Simulation summary

HSE06+SOC run on 4H-tin(IV) sulfide, holes finished: Seebeck coefficient (1e+18 cm⁻³ doping, 900 K) = 864 uV/K, Seebeck coefficient (1e+19 cm⁻³ doping, 900 K) = 665 uV/K, Seebeck coefficient (1e+20 cm⁻³ doping, 900 K) = 467 uV/K, Seebeck coefficient (1e+21 cm⁻³ doping, 900 K) = 272 uV/K
r2SCAN+SOC run on trigonal GST-225, conduction-band electrons (remark: The undoped crystal's own electrons and holes change the coefficient by 10 μV/K or more up to 10¹⁹ per cm³ at 300 K, up to 10²⁰ at 600 K and up to 10²¹ at 900 K, and the second set's often at heavier doping and lower temperature too. Those values, of which some even have their sign reversed, hang on the gap, and on giving electrons and holes the same relaxation time. r2SCAN usually makes a gap too narrow) finished: Seebeck coefficient (1e+18 cm⁻³ doping, 900 K) = -10 uV/K, Seebeck coefficient (1e+19 cm⁻³ doping, 900 K) = -15 uV/K, Seebeck coefficient (1e+20 cm⁻³ doping, 900 K) = -64 uV/K
HSE06+SOC run on ZrCu2Te2Se in C2/m, no. 12, conduction-band electrons finished: Seebeck coefficient (1e+18 cm⁻³ doping, 900 K) = -4 uV/K
HSE06+SOC run on ammonium lanthanum sulfate in P2_1/m, no. 11, conduction-band electrons finished: Seebeck coefficient (1e+21 cm⁻³ doping, 900 K) = -194 uV/K
r2SCAN+SOC run on molybdenum disulphide in P6_3/mmc, no. 194, holes finished: Seebeck coefficient (1e+21 cm⁻³ doping, 900 K) = 108 uV/K
r2SCAN+SOC run on LaCuSi in P63/mmc, holes (remark: The undoped crystal's own electrons and holes change the coefficient by 10 μV/K or more up to 10²¹ per cm³ at 300 K, up to 10²¹ at 600 K and up to 10²¹ at 900 K, and the second set's often at heavier doping and lower temperature too. Those values, of which some even have their sign reversed, hang on the overlap, and on giving electrons and holes the same relaxation time. r2SCAN can close a real gap. HSE06 gives these bands no gap) finished: Seebeck coefficient (1e+18 cm⁻³ doping, 900 K) = -16 uV/K, Seebeck coefficient (1e+19 cm⁻³ doping, 900 K) = -16 uV/K, Seebeck coefficient (1e+20 cm⁻³ doping, 900 K) = -15 uV/K, Seebeck coefficient (1e+21 cm⁻³ doping, 900 K) = -3 uV/K
r2SCAN+SOC run on tantalum triselenide in P2_1/m, no. 11, conduction-band electrons (remark: The undoped crystal's own electrons and holes change the coefficient by 10 μV/K or more up to 10²⁰ per cm³ at 300 K, up to 10²⁰ at 600 K and up to 10²¹ at 900 K, and the second set's often at heavier doping and lower temperature too. Those values, of which some even have their sign reversed, hang on the overlap, and on giving electrons and holes the same relaxation time. r2SCAN can close a real gap. HSE06 gives these bands no gap) finished: Seebeck coefficient (1e+18 cm⁻³ doping, 900 K) = 17 uV/K, Seebeck coefficient (1e+19 cm⁻³ doping, 900 K) = 16 uV/K, Seebeck coefficient (1e+20 cm⁻³ doping, 900 K) = 9 uV/K
r2SCAN+SOC run on AgAuTeSe3 in P21/m, electrons (remark: The undoped crystal's own electrons and holes change the coefficient by 10 μV/K or more up to 10¹⁹ per cm³ at 300 K, up to 10²⁰ at 600 K and up to 10²⁰ at 900 K, and the second set's often at heavier doping and lower temperature too. Those values, of which some even have their sign reversed, hang on the overlap, and on giving electrons and holes the same relaxation time. r2SCAN can close a real gap. HSE06 gives these bands a gap of 0.28 eV) finished: Seebeck coefficient (1e+18 cm⁻³ doping, 900 K) = -2 uV/K, Seebeck coefficient (1e+19 cm⁻³ doping, 900 K) = -14 uV/K